Computed values

[WC] intermetallic MgTiCuZn in F4̄3m: E_form = -0.12 eV per atom